First-principles data

| crystal | case | functional | remark | max. power factor/τ (T = 300 K) [×10¹⁰ W/(m K² s)] | max. power factor/τ (T = 600 K) [×10¹⁰ W/(m K² s)] |
|---|---|---|---|---|---|
| maldonite (Au2Bi) | mobile holes (h⁺) | r2SCAN+SOC | The undoped crystal's own electrons and holes change the coefficient by 10 μV/K or more up to 10²¹ per cm³ at 300 K, up to 10²¹ at 600 K and up to 10²¹ at 900 K, and the second set's often at heavier doping and lower temperature too. Those values, of which some even have their sign reversed, hang on the overlap, and on giving electrons and holes the same relaxation time. r2SCAN can close a real gap | 0.018 | 0.0040 |